Calculated properties

## CaAuAl (#129)
HSEsol results
density of states within about 0.2 eV of the Fermi level: 0.418 states/eV per atom

## V6RhGa (Pm-3), Au substituting for Rh, 1 in 4
HSE06 results
substitution energy: 1.5 eV

## Ge<sub>2</sub>C (#4), neutral germanium vacancy (next to 2 C), supercell size: 24 atoms
optB86b-vdW results
density of states within about 0.4 eV of the Fermi level: 0.206 states/eV per atom

## Ni<sub>2</sub>AgCuIn<sub>2</sub> (#156)
TM results
density of states within about 0.2 eV of the Fermi level: 0.490 states/eV per atom

## TiTaW<sub>6</sub> (#123), lead substituting for tantalum, substitution level 1/4
r²SCAN results
density of states within about 0.4 eV of the Fermi level: 0.584 states/eV per atom

## Sc3RuPt2 (P-3m1)
PBEsol results
volume: 17 Å³ per atom

## scheelite ScVO<sub>4</sub>, tungsten substituting for vanadium, substitution level 1/8
DD-RSH-CAM results
calculated gap between filled and empty levels: 3.770 eV
net spin moment of the cell: 1 μB
largest spin moment on one atom: 0.842 μB

## TiV<sub>2</sub>C<sub>2</sub>, (11-20)-cut slab, ~7 Å thick, indexed on the ordered crystal's axes, outermost Ti replaced by Zr
PBEsol results
net magnetic moment: 0.1 μB per atom

## CaMg<sub>5</sub>Ga<sub>2</sub>(100) slab (#71), thickness t = 10.1 Å
SevenNet-0 (machine-learned potential) results
surface energy: 0.7 J/m²

## BaMo<sub>2</sub>F<sub>8</sub>(010) slab (#71), thickness t = 8.3 Å
PBEsol results
remark: not the ground state
largest spin moment on one atom: 1.850 μB

## wurtz-stannite AgCd2GaSe4 (Pmn21)
PET-OMAD-S+D3(BJ) (machine-learned potential) results
formation energy: -0.4 eV per atom

## GeSi<sub>2</sub>(001) slab (#53), slab thickness 5.5 Å, H-passivated
sX-LDA results
calculated smallest direct gap: 2.191 eV

## BiSbSeTe<sub>2</sub> (#166), nanosheet, 3 layers thick
rVV10 results
calculated smallest direct gap: 0.320 eV

## Sr<sub>2</sub>CaRuO<sub>6</sub> (#225)
LDA results
remark: not the ground state
density of states within about 0.4 eV of the Fermi level: 0.535 states/eV per atom
largest spin moment on one atom: 0.000 μB

## Ir<sub>4</sub>Rh<sub>4</sub>Ni(110) slab (#139), thickness t = 11.3 Å
r²SCAN+rVV10 results
density of states within about 0.2 eV of the Fermi level: 1.221 states/eV per atom

## Rh<sub>2</sub>PdSi<sub>2</sub> (#127), neutral carbon interstitial, supercell size: 30 atoms
PBEsol results
largest shift of a host atom: 0.171 Å

## CaPdRhGe<sub>2</sub> (#119), neutral rhodium vacancy, relative to the pure elements, supercell of 25 atoms
PBEsol results
formation energy: 1.4 eV

## CdSn<sub>3</sub>Te<sub>4</sub> (#123), antimony substituting for tin (site 1 of 2), substitution level 1/12
BEEF-vdW results
remark: doubtful
density of states within about 0.4 eV of the Fermi level: 0.210 states/eV per atom

## SrSc<sub>2</sub>Te<sub>4</sub> (#11), sulfur substituting for tellurium (next to 3 Sc), substitution level 1/16
HSE06 results
calculated widest gap near the Fermi level: 0.830 eV
calculated gap between filled and empty levels: 0.830 eV

## Ca<sub>2</sub>CdBi<sub>2</sub>(100) slab (#36), thickness t = 7.1 Å
PBEsol results
ionization potential: 4.0 eV

## NbMo<sub>11</sub>Al<sub>4</sub> (#121), neutral molybdenum vacancy (site 1 of 3), relative to the pure elements, supercell of 32 atoms
HSE06 results
remark: doubtful: it includes the strain energy of another functional's geometry
formation energy: 4.2 eV

## ZrO2 (Pca21), Re substituting for Zr, 1 in 8
r²SCAN results
remark: doubtful
substitution energy: 7.8 eV

## A15 Cr<sub>3</sub>Ir, tin substituting for iridium, substitution level 1/8
r²SCAN results
lattice constant a: 4.633 Å
mean distance from the doped site to its 12 nearest neighbours: 2.665 Å
change in volume per atom: 1.462 %

## Cd<sub>2</sub>Zn<sub>4</sub>S<sub>5</sub>Se (#8), neutral selenium self-interstitial, supercell size: 36 atoms
HISS results
calculated widest gap near the Fermi level: 2.162 eV
calculated gap between filled and empty levels: 2.162 eV